DFT results

Within r2SCAN, the (100) surface of DyRh2Si2 (I4/mmm) (4.0 Å film) is found to have a magnetic moment of 1.0 μB per atom.